Computed values

Rh$_{12}$Ce$_{4}$Si (space group Im$\bar{3}$m)
functional: HSE06
calculated band-gap energy: 0.00 eV

BaCs$_{2}$I$_{2}$Cl$_{2}$ (space group I4/mmm)
functional: HSE06
calculated band-gap energy: 4.99 eV

PdCu$_{2}$K$_{3}$Br$_{9}$ (space group P$\bar{3}$m1)
functional: r²SCAN+U+rVV10
calculated band-gap energy: 0.00 eV

Co$_{2}$TlCs$_{3}$F$_{8}$ (space group P$\bar{3}$m1)
functional: r²SCAN+U
calculated band-gap energy: 4.15 eV

CoBaO$_{3}$ (space group C2)
functional: HSE06
calculated band-gap energy: 2.03 eV

K8In11 (space group R-3c)
functional: HSE06
calculated band-gap energy: 0.00 eV

V$_{2}$MnMgO$_{6}$ (space group Cm)
functional: HSE06
calculated band-gap energy: 3.51 eV

PdRhCa$_{2}$N (space group P4/mmm)
functional: HSE06
calculated band-gap energy: 0.00 eV

NaC$_{2}$O$_{3}$N$_{2}$H$_{3}$ (space group P2$_{1}$/m)
functional: HSE06
calculated band-gap energy: 3.15 eV

Mn$_{2}$AgCs$_{3}$Br$_{9}$ (space group P$\bar{3}$m1)
functional: HSE06
calculated band-gap energy: 0.00 eV

Am$_{4}$YN$_{5}$ (space group I4/m)
functional: HSE06
calculated band-gap energy: 0.00 eV

ZnAuLaP$_{2}$ (space group P3m1)
functional: r²SCAN
calculated band-gap energy: 0.09 eV